DFT results

Task: estimate the r2SCAN + SOC result for orthorhombic Lu1 Ni1 Sn4 [No. 65] (r²SCAN geometry, a < c < b setting).
Answer: resistivity–mean free path product for transport along a, constant-λ approximation 14.3 ×10⁻¹⁶ Ω m², ρ₀λ product along b (constant mean free path approximation) 57.4 ×10⁻¹⁶ Ω m², resistivity–mean free path product for transport along c, constant-λ approximation 18.5 ×10⁻¹⁶ Ω m² and ρλ (constant λ, from direction-averaged σ) 21.2 ×10⁻¹⁶ Ω m²